Computed values

When the triclinic ordered AlTe0.5S2.5(-111) surface [P1, no. 1] is calculated with r²SCAN+rVV10, the surface energy is 0.44 J/m2.

We ran r2SCAN meta-GGA on the Heusler ScNi2Ga(110) surface (remark: on (110), N next to Sc, H to Ni and Sc) and found that its barrier to splitting adsorbed NH3 in r2SCAN is 0.95 eV, its energy of NH3's fragments side by side in r2SCAN is -2.05 eV and its transition-state energy for splitting NH3 in r2SCAN is -0.147 eV.

When cubic Hg2Nb2O7 [Fd-3m, no. 227] is calculated with DD-r²SCANH with spin-orbit coupling, the excess of the least direct gap over the band gap by DD-r2SCANH is 0.61 eV.

When the (041) surface of Ta7Mo [Cmmm] is calculated with r2SCAN meta-GGA (remark: on (041), next to Ta), the barrier to splitting adsorbed H2O in r2SCAN is 0.15 eV, the energy of H2O's fragments side by side in r2SCAN is -3.30 eV and the transition-state energy for splitting H2O in r2SCAN is -0.635 eV.

When rhombohedral La2(CN2)3 [R-3c, no. 167] is calculated with r2SCAN meta-GGA, the formation energy is -0.88 eV/atom. In experiments on La2(CN2)3 (phase not stated), the formation enthalpy is -229 kcal/mol (298 K).

We ran r2SCAN meta-GGA on BaWTeO5F2 [P21/c] and found that its electronic permittivity by r2SCAN is 3.61.

We ran the study of doping limits (r²SCAN+rVV10, against HSE06's band edges) on Bi2SeS2 [R-3m] and found that its n-type doping limit below the conduction-band bottom is -0.18 eV and its p-type doping limit above the valence-band top is 0.37 eV.

When Lu3S4 [I4/mmm] is calculated with r2SCAN meta-GGA, the elongation of the equilibrium shape is 1.27, the flatness of the equilibrium shape is 1, the share of the equilibrium shape on its main form of face is 72 %, the mean surface energy of the equilibrium shape is 0.642 J/m², the formation energy of a 5 nm particle is -2.117 eV per atom and the sphericity of the equilibrium shape is 0.80.

When AgCu2AsS4 [I-42m] is calculated with DD-r²SCANH with spin-orbit coupling, the computed band gap is 1.25 eV.

We ran r2SCAN meta-GGA on the orthorhombic TaZnAl(013) surface [Amm2, no. 38] and found that its surface energy is 2.17 J/m2.

When hexagonal PF5 [P6_3/mmc, no. 194] is calculated with r²SCAN+rVV10, the density is 2.80 g/cm³, the energy above competing phases is -901 meV/atom and the cohesive energy is 4.16 eV/atom.

We ran r2SCAN meta-GGA on the hexagonal Lu5Si3N(10-12) surface [P6_3/mcm, no. 193] and found that its work function is 2.99 eV.